DFT results

According to LAK on r²SCAN geometries, an In atom (bonded to 5 O; 3.26 Å from the defect) at an O vacancy (charge 0; the missing O was bonded to 4 In; nearest metals In at 1.7 Å, In at 2.2 Å, In at 2.4 Å, In at 2.8 Å and In at 3.3 Å) in amorphous indium-gallium oxide (3:1 In:Ga) (remark: such values missed their lab check, which had only other elements; a learned potential made the glass; it may ionize in a larger cell) has an indium-115 quadrupolar coupling C_Q of 161 MHz.
At the r²SCAN level, an In atom (bonded to 6 O at 2.10 to 2.35 Å) in amorphous In-Zn oxide (In:Zn = 2:1) (defect-free, quenched sample 7) (remark: such values missed their lab check, which had only other elements; a learned potential made the glass) shows an indium-115 quadrupolar coupling C_Q of -247 MHz and a ηQ of 0.62.
According to HSE06 on r²SCAN geometries, an In atom (bonded to 7 O; 2.36 Å from the defect) at interstitial H (charge -1; as a hydroxyl; nearest metals In at 2.1 Å, In at 2.4 Å, In at 2.4 Å, In at 2.7 Å and In at 2.8 Å) in amorphous indium-gallium oxide (2:1 In:Ga) (remark: such values missed their lab check, which had only other elements; a learned potential made the glass; the structure isn't a minimum in HSE06; it may ionize in a larger cell; metals trap two of the electrons, and in HSE06 such forms are almost never as stable as charge +1; the sign means little, as η is near 1) has an indium-115 quadrupolar coupling C_Q of -159 MHz.
According to HSE06 on r²SCAN geometries, an In atom (neighbours O at 2.05, 2.11, 2.11, 2.13 and 2.28 Å; nearest metal Ga at 2.84 Å; 2.27 Å from the defect) at an O vacancy (charge +2; the missing O was bonded to 1 In, 2 Ga and 1 Zn; nearest metals In at 2.3 Å, Ga at 2.3 Å, Ga at 2.4 Å, Zn at 2.9 Å and Ga at 3.0 Å) in amorphous In-Ga-Zn oxide (In:Ga:Zn = 3:2:1) (remark: such values missed their lab check, which had only other elements; a learned potential made the glass) has an indium-115 quadrupolar coupling C_Q of 303 MHz and a ηQ of 0.36.